First-principles data

compound; system; functional; remark; energy as two hydroxyls less that as the whole molecule [eV]
one added water molecule (whole or as two hydroxyls) in amorphous Ga-Zn oxide (Ga:Zn = 1:2); at a site beside a void where it rests at charge 0 as two hydroxyls, with O bonded to Ga at 1.98 Å, Zn at 2.06 Å, Zn at 2.11 Å, and O bonded to Zn at 2.03 Å, Zn at 2.08 Å, Zn at 2.09 Å; HISS; "a learned potential made the glass; not checked against measurements, and a related check on crystals missed; one site in one model"; -0.53